With SCAN, we obtain for NaCl-type ZnTe (remark: doubtful) a DOS near E<sub>F</sub> (about ±0.4 eV) of 0.402 states/eV per atom.
With DFT (PBEsol), we obtain for neutral H in an interstitial position in TaSiAs [P4/nmm, No. 129] (24-atom cell) a DOS near E<sub>F</sub> (about ±0.4 eV) of 0.258 states/eV per atom.
Calculations on PtCoO<sub>2</sub> delafossite with DFT (PBE) yield a DOS near E<sub>F</sub> (about ±0.4 eV) of 0.234 states/eV per atom.
With DFT (PBEsol), we obtain for HfZrNb<sub>2</sub>N<sub>4</sub> [Pmm2, No. 25] a DOS near E<sub>F</sub> (about ±0.4 eV) of 0.363 states/eV per atom and a mixing enthalpy with respect to P3m1 ZrNbN<sub>2</sub> and P3m1 HfNbN<sub>2</sub> of 0.352 meV atom⁻¹.
Calculations on a neutral H interstitial in rock-salt ZrN [Fm-3m] (32-atom cell) with optB86b-vdW yield a DOS near E<sub>F</sub> (about ±0.4 eV) of 0.315 states/eV per atom.
Calculations on a Hg-on-Ga substitution (next to 4 Ga and 8 Ta) in Ta<sub>2</sub>Ga<sub>3</sub> [P4/m, No. 83] (1 in 18) with DFT (LDA) yield a DOS near E<sub>F</sub> (about ±0.4 eV) of 0.443 states/eV per atom.
Calculations on Ta<sub>3</sub>Mo<sub>3</sub>N<sub>4</sub> [P4mm, No. 99] with revPBE yield a DOS near E<sub>F</sub> (about ±0.4 eV) of 0.352 states/eV per atom.
With revPBE, we obtain for a N-on-O substitution (site 2 of 3) in BaSrRu<sub>2</sub>O<sub>6</sub> [Imm2, No. 44] (16.7% N) a DOS near E<sub>F</sub> (about ±0.4 eV) of 0.400 states/eV per atom, a spin polarization near the Fermi level of -4.25 %, a total spin magnetic moment of the cell of 0.268 μ_B and a largest atomic spin magnetic moment of 0.085 μ_B.
With DFT (PBEsol), we obtain for a neutral Cu-on-Pt antisite in PtCuAl2 [P4/mmm] (32-atom cell) a DOS near E<sub>F</sub> (about ±0.4 eV) of 0.253 states/eV per atom.
Calculations on CdSn<sub>5</sub>O<sub>6</sub> [Pmm2, No. 25] with DFT (LDA) yield a DOS near E<sub>F</sub> (about ±0.4 eV) of 0.130 states/eV per atom.
Calculations on Cr<sub>2</sub>VO<sub>4</sub> [Fd-3m, No. 227] with PW91 yield a DOS near E<sub>F</sub> (about ±0.4 eV) of 0.530 states/eV per atom, a spin polarization near the Fermi level of 47.14 % and a largest atomic spin magnetic moment of 3.077 μ_B.
With DFT (PBE), we obtain for Hf<sub>3</sub>ZrNb<sub>4</sub>N<sub>8</sub> [P-6m2, No. 187] a DOS near E<sub>F</sub> (about ±0.4 eV) of 0.355 states/eV per atom.